DFT results

Task: estimate the transition-state theory on ωB97M-V//r2SCAN+rVV10 result for tetrakis(dimethylamido)hafnium adsorbed on a full inhibitor layer of 1,2,4-triazole (bound by triazole + OH* → C2H2N3* + H2O; 3.4 per nm²), less one molecule per cell, on amorphous SiO2 with 4.1 OH per nm² (1.45 nm² cell, gas at 10 Pa) (remark: not checked against measurements; one patch of a glass that a learned potential made; the slab has a lower form; with estimated vibrations).
Answer: common logarithm of the fraction of sites occupied by the intact molecule at equilibrium at 250 °C, disregarding reactions -6.8